DFT results

CaFeSi2O6 [C2/c] was studied in GGA-PBEsol (remark: doubtful: the gap is so narrow that the bands may be inverted), where its me* equals 4.82 m0. Within GGA-PBEsol, MgZn3O4 [Cm] is found to have a volume per atom of 11.9 Å³/atom. InGaSbBi [R3m] was studied in GGA-PBEsol, where its DOS within ~0.4 eV of EF equals 0.123 states/eV per atom. Within MACE-MPA-0 (machine-learned potential), TaMnB4 [R3m] is found to have a volume per atom of 8.8 Å³/atom.